First-principles data

GaP, Cd-for-Ga substitution adjacent to a Mg-for-Ga substitution (Cd_{Ga}–Mg_{Ga}), charge -1, spin 1/2, about Cs symmetry | r2SCAN on HSE06 geometries | spin population summed over all Cd atoms: 0.04 electrons | spin population summed over all Ga atoms: 0.04 electrons | spin population summed over all Mg atoms: 0.03 electrons | spin population summed over all P atoms: 0.89 electrons